the aqueous equilibrium [MoO2(C4H5O6)(OH)(H2O)] ⇌ [MoO2(C4H4O6)(OH)(H2O)]⁻ + H⁺, ligand, in any protonation state: L-tartrate / DLPNO-CCSD(T)/CBS//B3LYP-D4 plus ωB97M-V/SMD solvation with no outer waters and a literature proton hydration energy (remark: the same calculation in ωB97M-V/SMD missed its lab check; the method's mean absolute error on like measurements is 4.4 log units) / pKa value at 25 °C: -0.1
amorphous SiO2 with 4.1 OH per nm², band of the torsion of OH bonded to Si (mixed with the C-C stretch of CH3 bonded to C; the higher in wavenumber of 2 such; one mode per cell) at the reacting site after the step O-H* + Hf(NEtMe)4 → O-Hf(NEtMe)3* + HNEtMe, 1.5 nm² cell / rev-vdW-DF2 (remark: not checked against measurements; one small patch, and a learned potential made the glass; the product may have lower forms) / IR intensity per cell with the field normal to the surface: 7.5 km/mol
Si dangling bond with two Si and one O back bonds near the Si(001)/Al2O3 interface, 0.6 Å into the Si from interface 1, the upper (001) face of Si against Al2O3, total charge 0, reaction: Si-H → H in one of that atom's back bonds / r²SCAN + transition-state theory with a kT/h prefactor (remark: one path at one site in one model; the same calculation in HSE06 missed its lab check) / log10 of the ZPE-corrected forward rate constant in s⁻¹ at 125 °C: -11.5 / log10 of the ZPE-corrected forward rate constant in s⁻¹ at 400 °C: -1.3
a 5-atom Cu cluster on Si(100)-(2×1), with one OH and one H on each dimer, and every OH on the same side of the row, lowest form found, unreacted with the surface / rev-vdW-DF2 (remark: the same calculation in r2SCAN+rVV10 missed its lab check; an atom lies within the surface; rests on an intact structure that is metastable against reacting with the surface) / ΔE per atom relative to bulk metal: 1.14 eV / E_bind per atom, free-atom reference (positive = stable): 2.46 eV / E_frag (3 + 2 atoms, fragments adsorbed): 1.07 eV
OH-terminated amorphous Al2O3 (7.2 OH nm⁻²), reaction O-H* + HfCl4 → O-HfCl3* + HCl, 1.11 nm² of surface per supercell / ωB97M-V//r²SCAN+rVV10 (remark: r2SCAN+rVV10 missed its lab check on barriers; includes a surface proton's move; one patch of a glass that a learned potential made; other bonds change too; the saddle may be that of another motion; the slab has a lower form) / activation barrier from the adsorbed state: 0.92 eV
bare Ru(0001), tetrakis(dimethylamido)hafnium adsorbed on a full inhibitor layer of ethanol (bound by EtOH → C2H5O* + ½ H2; 5.7 per nm²), less one molecule per cell,, 1.57 nm² cell, gas at 10 Pa / transition-state theory on r²SCAN+rVV10 (remark: not checked against measurements; the inhibitors move aside, over an unknown barrier; with estimated vibrations) / log10(θ) at adsorption-desorption equilibrium for the intact molecule, 250 °C, reactions ignored: -10.6
isolated H2S molecule on unsupported graphene with a V_6 pore (one hexagon removed) terminated by 6 H atoms, one per edge atom / transition-state theory on r²SCAN+rVV10 (remark: not checked against measurements; rough, by a factor of ten or more; no tunnelling) / log10(k/s⁻¹) for crossing the permeation barrier, per pore, from the gas at 1 bar and 25 °C: -47.0 / log10 of the pre-exponential factor in s⁻¹ for permeation per pore from the gas at 1 bar and 25 °C: 2.4 / log10(k/s⁻¹) for crossing the permeation barrier, per pore, from the gas at 1 bar and 400 °C: -18.6 / log10 of the pre-exponential factor in s⁻¹ for permeation per pore from the gas at 1 bar and 400 °C: 3.3
amorphous In-Ga-Zn oxide (In:Ga:Zn = 2:3:1), In atom (bonded to 5 O; to 6 O without the defect; 2.18 Å from the defect) at an O vacancy (charge +2; the missing O was bonded to 1 In and 2 Ga; nearest metals In at 2.2 Å, Ga at 2.2 Å, Ga at 2.3 Å, In at 3.4 Å and Zn at 3.4 Å) / DFT (r2SCAN) (remark: not checked against measurements; a learned potential made the glass; without the cell's charged background, about 0.2 eV higher per unit of positive charge; with the core hole its sign may differ) / initial-state In 1s binding energy relative to the average for indium in the defect-free film: 0.40 eV / In 1s binding energy shift in the initial-state approximation, relative to the same atom without the defect: 0.47 eV
zinc oxide (ZnO), Li_{Zn}–N_{O} center, charge -1, C3v symmetry, local vibrational mode: the highest of 4, 2-fold degenerate / PBEsol at r²SCAN's lattice (remark: its lab check passed, but had no case like this) / harmonic wavenumber ν̃: 617 cm⁻¹
Cl atom transfer from adsorbed SiCl2CH3 to the Si-terminated Mo3Si(110) surface, leaving SiClCH3* / rev-vdW-DF2 (remark: this method missed its lab check) / forward activation barrier from the adsorbed reactant: 0.24 eV
Be-doped rock-salt MgO (1 Be replacing Mg in 16 formula units), (001) film clamped to the lattice of NbN, space group Cm, pseudocubic axes a ≤ b, single domain at 0 K and fixed strain / DFT (LDA) (remark: the same calculation in r2SCAN+rVV10 missed its lab check; r2SCAN+rVV10 misses the rise in permittivity seen in real (Be,Mg)O films) / average static permittivity ⟨ε_s⟩: 15.1 / zero-frequency dielectric constant for E ⊥ film plane: 7.81 / static relative permittivity along the a axis: 18.7 / static permittivity ε_b: 18.7 / static permittivity ε_c: 7.81
amorphous InGaZnO4 of low density (5.24 g/cm³), O atom (neighbours Ga at 1.89 Å (which has 3 O), Zn at 1.99 Å (4 O), In at 2.16 Å (6 O), In at 2.39 Å (5 O); 3.27 Å from the defect) at an O vacancy (charge +1; the missing O was bonded to 1 In, 1 Ga and 1 Zn; nearest metals Ga at 1.7 Å, In at 2.2 Å, Zn at 3.0 Å, Zn at 3.4 Å and Zn at 3.8 Å) / DFT (r2SCAN) (remark: a learned potential made the glass; this form is never the stable one in HSE06) / integrated s spin density within the atom's PAW sphere: 0.003 electrons / p-orbital spin population in the atom's PAW sphere: 0.053 electrons
hydroxylated m-HfO2(-111) surface (OH coverage: 2.3 nm⁻² terminal, 2.3 nm⁻² bridging), band of the O-C stretch of C bonded to Mo and O (the lower in wavenumber of 2 such; one mode per cell) at the reacting site after the step Mo(CO)6 → Mo(CO)5* + CO, computational cell 1.3 nm² in area / r²SCAN+rVV10 (remark: not checked against measurements; the product may have lower forms) / IR intensity per cell with the field normal to the surface: 34 km/mol
Al3Sc (space group Pm-3m), slip by 1/2[1-10] on (111), between atomic planes 2.29 Å apart, under 3% compressive strain along the plane's normal, counting the work against that constant stress / PBEsol on r²SCAN geometries (remark: not checked against measurements) / γ_usf, relaxed parallel as well as perpendicular to the slip plane: 809 mJ/m²
NH2NH* dissociation to NHNH* + H* on F/Rh(111) with 11.9 F atoms/nm², slab area 1.01 × 10⁻¹⁴ cm² per cell / harmonic transition-state theory on RPBE//rev-vdW-DF2 (remark: the barrier may be too high, as the path starts above the reactants' lowest state) / 200 °C forward rate constant, log10(k/s⁻¹): -19.8 / 300 °C forward rate constant, log10(k/s⁻¹): -14.0 / 400 °C forward rate constant, log10(k/s⁻¹): -9.9 / log10 of the reverse rate constant in s⁻¹ at 300 °C, per site at unit coverages: -3.2
NH2/NH-terminated β-Si3N4(0001) (6.0 NH2/nm², 6.0 NH/nm²), etch step (*N)2(*NH)SnF + HF(g) → (*N)2SnF2···*NH2 (HF adding across the Sn-N back bond (to *NH); Sn in place of the reacting Si atom), simulation box with 1.50 nm² in-plane area / transition-state theory on RPBE//r²SCAN+rVV10 (remark: r2SCAN+rVV10 missed its lab check on barriers; the saddle may be that of another motion) / log10(r/s⁻¹) for barrier crossing per vacant site from the gas at 1 Torr and 250 °C: -1.7 / log10(r/s⁻¹) for barrier crossing per vacant site from the gas at 1 Torr and 600 °C: -0.2 / log10 of the rate constant in s⁻¹ for reaction from the adsorbed state at 25 °C: -1.9 / log10 of the rate constant in s⁻¹ for reaction from the adsorbed state at 250 °C: 4.2 / log10 of the rate constant in s⁻¹ for reaction from the adsorbed state at 600 °C: 7.4
CH3CH on N-terminated ε-TaN(10-11) / rev-vdW-DF2 / net Bader charge of the adsorbate: -0.80 e / work-function difference between the surface with and without the adsorbate, one adsorbate per 1.12 nm²: -0.34 eV / highest-frequency harmonic mode of the adsorbate: 3012 cm⁻¹
Cu-Al compound CuAl2 (space group #140), zirconium displaced off-center from the aluminum lattice site / RPBE + defect scattering theory (remark: not checked against measurements; a host atom left its site as it relaxed) / average residual resistivity per at.% over crystal directions, dilute limit: 11.2 μΩ cm per at.%
Si dangling bond with back-bonds to two Si and one Ge near the interface between SiO2 and Si0.75Ge0.25(110) pseudomorphic to Si, Si0.75Ge0.25 side of interface 2, d = 0.9 Å / hybrid DFT (HSE06) (remark: one site in one model) / net spin moment of the cell at charge 0: 1 μ_B / shortest bond distance from the Si atom, to a neighboring Si, charge state 0: 2.324 angstrom / IAO charge of the Si atom, charge state 0: -0.10 e / Hirshfeld spin on the main spin-bearing atom, Si, q = 0: 0.54 μ_B
gaseous SnEt2Cl2, name: dichlorodiethyltin / B2GP-PLYP-D3(BJ)//ωB97X-D3(BJ) (remark: not checked against measurements) / vertical ionization potential: 9.76 eV / adiabatic ionization energy: 9.07 eV / adiabatic electron affinity: 1.08 eV / VDE (anion): 2.70 eV
an isolated pair of neutral B and Co atoms, lowest electronic state found, spin-unrestricted / scalar-relativistic r²SCAN / expectation value of the S² operator with the atoms 0.35 Å apart: 0.00 / expectation value of the S² operator with the atoms 0.4 Å apart: 2.00 / expectation value of the S² operator with the atoms 0.45 Å apart: 2.00 / expectation value of the S² operator with the atoms 0.5 Å apart: 2.00 / expectation value of the S² operator with the atoms 0.6 Å apart: 2.00 / expectation value of the S² operator with the atoms 0.7 Å apart: 0.40
hydroxylated (-111)-oriented monoclinic ZrO2 surface with 4.5 × 10¹⁴ bridging OH/cm², band of the bend of OH bonded to two Zr (the 4th highest in wavenumber of 4 such; one mode per cell) at the reacting site after the step O-H* + MoO2Cl2 → O-MoO2Cl* + HCl, computational cell 1.3 nm² in area / r²SCAN+rVV10 (remark: not checked against measurements; the product may have lower forms) / IR intensity per cell with the field normal to the surface: 18 km/mol
gas-phase ligand exchange Mo(N(CH3)2)4 + SiH2Cl2 → Mo(N(CH3)2)3Cl + SiH2ClN(CH3)2 / PBE0-D3(BJ)//ωB97X-D3(BJ) (remark: not checked against measurements) / molar reaction enthalpy Δ_rH at T = 298 K: -43.3 kJ mol⁻¹
bare hexagonal La2O3(0001), C atom (in C2H3O2; bonded to 3 H and C) of reacted acetic acid (split into C2H3O2 (on La) and H (on O)), coverage 0.83 per nm² / r²SCAN ΔSCF on r²SCAN+rVV10 geometries (remark: not checked against measurements; other products may be lower; a little less sure, as it converged slowly) / C 1s binding energy shift relative to C bonded to 3 H and C in gas-phase AcOH: -1.42 eV / final-state contribution to the C 1s core-level shift relative to C bonded to 3 H and C in gas-phase AcOH: -1.30 eV